DFT results

With DFT-PBE, we obtain for magnesium dioxide (Fm3̄m, cubic) a density of states within about 0.2 eV of the Fermi level of 1.133 states/eV per atom, a mean Fermi velocity of 3.770 10⁵ m/s and an energy relative to the Pa-3 structure of 635.4 meV/atom.
With DFT-PBEsol, we obtain for GST-124 (R3̄m, rhombohedral) ((0001) in-plane biaxial strain of -0.5%) an energy relative to the unstrained cell of 0.277 meV/atom and a mean in-plane stress, positive in tension of -0.322 GPa.